{"formula": "pair of bare Rh(111) and, as its reference, amorphous SiO₂ with 4.1 OH/nm²", "case": "initial uptake of RuO4 with no inhibitor, partial pressure of the precursor: 10 Pa", "xc": "transition-state theory on rev-vdW-DF2//r2SCAN+rVV10 (no better than guessing on published processes)", "remark": "this method missed its lab check on sticking probabilities; first steps on ideal surfaces, not a film's selectivity; one patch of a glass that a learned potential made; the limits are for a further step that takes 1 s or no time; the slab has a lower form; this approach missed its lab check on selectivity; uptake on Rh(111) may be too high", "minimum log10 ratio of the uptake rate on Rh(111) to that on SiO₂ at 150 °C": 12.2, "minimum log10 ratio of the uptake rate on Rh(111) to that on SiO₂ at 250 °C": 10.7, "minimum log10 ratio of the uptake rate on Rh(111) to that on SiO₂ at 350 °C": 9.6, "upper limit of log10(R_Rh(111)/R_SiO₂) for uptake at 150 °C": 24.7, "upper limit of log10(R_Rh(111)/R_SiO₂) for uptake at 250 °C": 23.1, "upper limit of log10(R_Rh(111)/R_SiO₂) for uptake at 350 °C": 21.9}